We ran r2SCAN+rVV10 on a-Sn₂₀.₇Ga₈.₇W₄O₆₆.₆ (remark: a learned potential made the glass) and found that its material density is 6.216 g/cm^3, its E is 114.032 GPa, its average number of nearest neighbors per cation is 5.527, its mean nearest-neighbour bond distance is 2.011 Å and its formation energy is -1.851 eV atom⁻¹.